- ordered In0.75Ga0.25Te [R-3m, #166], (11-20) face, film thickness 10.7 Å: HISS WF 4.5 eV
- Ba3Zn2Ge4, (110) slab, film thickness ~8 Å, plane indexed on the ordered lattice, Cd replacing the outermost Zn atoms: HSE06 WF 2.9 eV
- RbMg4Bi3 [P4/mmm, #123], neutral Mg monovacancy (VMg), supercell of 32 atoms: r2SCAN average outward breathing displacement of the defect's nearest neighbours -0.032 Å, maximum host-atom displacement Δr_max 0.083 Å
- Au4Hf2ZrSn4 [Fmm2, #42], substitutional Zn on the Sn site (ZnSn) (site 1 of 2), 1 out of 12: r2SCAN substitution energy E_sub 1.6 eV
- Ca2CoNiN2 [P42/mnm], O substituting for N, 1 in 8: HSE06 (remark: doubtful) total magnetic moment per cell 5 μ_B, largest single-site spin moment (m_max) 1.777 μ_B
- MnBi2Se4 [I41/amd, #141], neutral antisite Se on the Bi sublattice (SeBi), supercell of 28 atoms: PBEsol average outward breathing displacement of the defect's nearest neighbours -0.115 Å, maximum host-atom displacement Δr_max 0.265 Å
- Ca2ZrSnP2N2 [P2/m, #10]: HSE06 (remark: doubtful: it includes the strain energy of another functional's geometry) ΔH_f -0.6 eV atom⁻¹
- Hf2VTa6C6 [Immm, #71]: r2SCAN mean density of states in a window of roughly ±0.4 eV centred on E_F 0.349 states/eV per atom, spin polarization around the Fermi energy -0.06 %, largest single-site spin moment (m_max) 0.879 μ_B, enthalpy of mixing ΔH_mix from the Immm end members HfTa2C2 and VTa2C2 34.30 meV atom⁻¹
- ordered Sc0.4In0.4Ga0.2N [R-3m, #166], neutral N monovacancy (VN) (next to 6 In), supercell of 30 atoms: vdW-DF3-opt1 calculated largest E_g near the Fermi energy 0.685 eV, calculated electronic gap between occupied and empty levels 0.000 eV
- ordered YSc1.5Ga0.5N3 [C2/m, #12], (100) face, film thickness 13.7 Å: PBEsol surface energy γ 1.0 J/m2
- Ti4VN4 [I4/m], (001) surface, 6.3 Å film: PBEsol+DMFT calculated energy band gap 0.0 eV
- InAl4As2Sb3 [Cm], (010) surface, 8.5 Å film: r2SCAN electron affinity (EA) 4.0 eV
- CaPt4Si2 [P42/mnm, #136]: r2SCAN mean density of states in a window of roughly ±0.4 eV centred on E_F 0.401 states/eV per atom
- GeSi5C5Sn [Pm, #6], substitutional Bi on the Sn site (BiSn), 1 out of 4: AM05 mean density of states in a window of roughly ±0.4 eV centred on E_F 0.117 states/eV per atom
- BaNi3Ge2 [P63/mmc], Ga substituting for Ge, 1 in 12: r2SCAN+SOC mean density of states in a window of roughly ±0.4 eV centred on E_F 0.610 states/eV per atom
- ordered Sn0.2Ge0.8Se0.3S0.3Te0.4 [Amm2, #38]: r2SCAN (remark: doubtful: the cell and its end members may not have kept one structure) enthalpy of mixing ΔH_mix from the I4mm end members SnGe4Se3Te2 and SnGe4S3Te2 2.787 meV atom⁻¹